Computed values

AlIr3Sc2 in No. 164 by DFT (r2SCAN) => cell volume per atom 15.4 Å3/atom
Ta2Si (ditantalum silicide) in No. 140, (332) facet by DFT (r2SCAN) => work function Φ 4.31 eV